First-principles data

compound  symmetry  method  magnetic moment [μ_B/atom]
ScIrSeS2  Pnma, No. 62  r2SCAN  0.00